DFT results

[PBEsol on HSE06 geometries] 3C-SiC (space group F-43m), Rh on Si's site, 3C polytype, charge -1, spin 1, about Cs symmetry, nucleus: C with 4 Si at 1.88 to 1.90 Å, 4.76 Å from the atom with the most spin, mean of 4 alike, the lower in isotropic coupling's size of 2 such (remark: the ground state is unsure): A_iso(¹³C) = 6.93 MHz, b(¹³C) (where A∥ = a + 2b) = 0.31 MHz, net spin within the atom's Voronoi cell = 0.008 electrons
[optB88-vdW//rev-vdW-DF2] atomic H on Ir(211) pre-covered by 1,1,1,5,5,5-hexafluoropentane-2,4-dionate at 1.6 per nm², 1.82 nm² cell, hfac: hexafluoroacetylacetonate (remark: the same calculation in rev-vdW-DF2 missed its lab check on clean surfaces): formation energy E_f with respect to gaseous H2 = -0.68 eV
[ωB97M-V/SMD//B3LYP-D4] aqueous H3PO4 etching of the Si–O bond of Si(OH)3-OC2H5 (cluster model of deposited SiO2), 3 further explicit waters, etchant at 1 mol/L, associative path (remark: this method missed its lab check): activation free energy at 25 °C (largest rise from the reactants or any earlier minimum) = 63.7 kJ/mol, log10 k (Eyring, per bond, k in s⁻¹, 25 °C, 1 M etchant) = 1.6, log_10 of the per-bond second-order Eyring rate constant (M⁻¹ s⁻¹) at 25 °C in the dilute limit = 1.6
[PBEsol on rescaled r²SCAN geometries] tantalum mononitride (space group Fm-3m, #225), freestanding [110]-oriented nanowire, 0.78 nm in diameter,, 14 atoms per repeat, as Ta7N7, 300 K, current along the wire (remark: not checked against measurements): ballistic conductance Gb = 3.01 G₀, area-specific ballistic conductance G_bal/A = 0.492 ×10¹⁵ S/m², ballistic conductance per area normalized to the bulk value = 0.295, ratio of electrical conductivity to that of the bulk for a common constant relaxation time = 0.136, percentage of ballistic conductance carried by majority-spin electrons = 50 %
[ωB97M-V/SMD//B3LYP-D4] Ta-O bond breaking by H2O in the water-solvated TaO(OH)2-OTaO(OH)2 cluster model of Ta2O5, no further explicit waters, etchant at 1 mol/L, hydrolysis (remark: this method missed its lab check; the change with temperature is unreliable; the metal has fewer neighbors than in many solids, so may react far more easily than its film; the metal may hold too few waters; ωB97M-V's barriers on metals are below measured ones; forms with a further bridge, which can be much lower, were left out): activation free energy at 80 °C (largest rise from the reactants or any earlier minimum) = 48.2 kJ/mol, log10 of the Eyring rate constant per bond (s⁻¹) in pure water at 80 °C = 5.7, activation free energy at 160 °C (largest rise from the reactants or any earlier minimum) = 49.7 kJ/mol, log10 of the Eyring rate constant per bond (s⁻¹) in pure water at 160 °C = 7.0
[HSE06 on r²SCAN geometries] amorphous In-Zn mixed oxide with a molar In-to-Zn ratio of 1:1, O atom (bonded to 2 In and 2 Zn; 3.98 Å from the defect) at interstitial H (charge -1; as H on metal; nearest metals In at 1.9 Å, In at 2.0 Å, In at 2.6 Å, In at 3.2 Å and In at 3.5 Å) (remark: such values missed their lab check; a learned potential made the glass; usually not the lowest form at this charge): C_Q(¹⁷O) = 1.47 MHz
[PBEsol on HSE06 geometries] c-BN, Zn on B's site, charge +1, spin 1, about C3v symmetry, nucleus: Zn with 4 N at 1.79 to 1.83 Å, part of the defect, 1.83 Å from the atom with the most spin (remark: the isotropic part lacks core polarization): isotropic hyperfine coupling constant of ⁶⁷Zn = -13.8 MHz, b(⁶⁷Zn) (hyperfine convention A∥ = a + 2b) = -5.22 MHz
[r2SCAN] amorphous In-Ga-Zn oxide (In:Ga:Zn = 3:1:1), O atom (bonded to 3 In and 1 Ga; 3.45 Å from the defect) at an O vacancy holding one H (charge +1; as H on metal; the missing O was bonded to 2 In, 1 Ga and 1 Zn; nearest metals Ga at 1.7 Å, In at 2.2 Å, In at 2.3 Å, Zn at 2.7 Å and Ga at 3.2 Å) (remark: not checked against measurements; a learned potential made the glass; includes a lasting rearrangement of the glass; without the cell's charged background, about 0.2 eV higher per unit of positive charge; with the core hole its sign may differ): O 1s binding energy shift in the initial-state approximation, relative to the O mean in the pristine film = 0.51 eV, initial-state O 1s core-level binding energy shift relative to the same atom in the defect-free structure = 0.00 eV
[HSE06] quartz (silicon dioxide) (space group P3221, #154), magnesium-magnesium pair (Mg_{Si}–Mg_{Si}), in its lowest form at each charge (remark: not checked against measurements): charge-state transition level (-/2-) referenced to the VBM = 4.22 eV
[ωB97M-V//ωB97X-D3(BJ)] gas-phase DEA channel Cr(C2H4)(CO)5 + e⁻ → Cr(C2H4)(CO)4⁻ + CO (remark: not checked against measurements): thermodynamic threshold energy at 0 K = -0.08 eV
[r²SCAN molecular dynamics] TiN(111), with a full layer of O in the places of the next N, recoil ejection of N from the surface, kick along the outward normal to the N atom, which has 6 N-Ti bonds to the surface and lies 2.18 Å below the highest atom, 0.93 nm² cell at 0 K, one trajectory after a recoil of 18.31 eV: outward z-displacement of N at time 3.46 fs = 0.54 Å, outward z-displacement of N at time 7.37 fs = 1.07 Å, outward z-displacement of N at time 11.29 fs = 1.51 Å, outward z-displacement of N at time 16.64 fs = 2.05 Å, outward z-displacement of N at time 22.4 fs = 2.58 Å, outward z-displacement of N at time 28.17 fs = 3.02 Å
[DD-PBE0 on HSE06 geometries] monoclinic hafnium dioxide, vacancy-strontium pair (V_{O}–Sr_{Hf}), charge +1, spin 1/2, on the O site with 3 Hf at a mean 2.08 Å, about C1 symmetry, nucleus: Hf with 7 O at 2.02 to 2.26 Å, 4.19 Å from the atom with the most spin (remark: this charge is never the stable one): net spin within the atom's Voronoi cell = 0.001 electrons